First-principles data

When the (100) surface of Ta5Ru [C2/m] (19.4 Å film) is calculated with GGA-PBEsol, the surface energy is 3.4 J/m2.
When Se substituting for P (site 2 of 5) in InAl4P5 [Cm] (10% Se) is calculated with r²SCAN, the calculated widest gap near the Fermi level is 1.870 eV and the calculated gap between filled and empty levels is 0.000 eV.
When a Mg3VRh4(110) slab [P4/mmm] (8.6 Å thick film) is calculated with r²SCAN, the density of states within about 0.2 eV of the Fermi level is 0.594 states/eV per atom, the spin polarisation near the Fermi level is -0.10 % and the largest spin moment on one atom is 1.426 μB.
We ran TM on a HfSnSe2Te2(100) slab [C2/m] (12.5 Å thick film) and found that its work function is 5.4 eV.